SnSiC2 (P6_3mc, no. 186), (10-10) surface plane, 5.8 Å slab
functional: HSE06@PBE
EA: 4.02 eV

Mg4S3Te (Pm)
functional: MACE-MPA-0 (machine-learned potential)
ΔEf: -1.27 eV atom⁻¹

ZnTe
functional: PBE+D3
calculated band-gap energy: 1.28 eV
lab value: band gap 2.26 eV (cubic, 300 K)

zinc-blende GaP (F-43m), (110) surface, 7.7 Å film
functional: DFT (PBEsol)
γ_surf: 0.87 J/m2
lab value: surface energy 1.9 J/m² (zinc-blende, (110) face)

PtGe2 (Pnnm, no. 58), (110) surface plane, 12.7 Å slab
functional: DFT (PBEsol)
density of states N(E) averaged over approximately EF ± 0.2 eV: 0.350 states/eV per atom

InGaS2, Cd on the Ga site (Cd_Ga) in a sheet, 1 of 9 replaced
functional: DFT (PBEsol)
net spin magnetic moment per cell: 1 μB
largest local spin magnetic moment μ_spin: 0.075 μB

Ga3Al3N5P (P3m1, no. 156), Zn on the Al site (Zn_Al) (site 2 of 3), 1 of 9 replaced
functional: optB88-vdW
substitution energy E_sub: 2.44 eV

AlB2-type HfB2 (P6/mmm), neutral Hf vacancy, under +1.6% of biaxial strain in the (0001) plane, 24-atom cell
functional: LAK
density of states N(E) averaged over approximately EF ± 0.4 eV: 0.144 states/eV per atom